First-principles data

LaIrSn3 in Pmn21
functional: r²SCAN
colour parameter L*: 76
CIELAB red-green coordinate a*: 1
yellowness (b*): 0.00
chroma C*: 1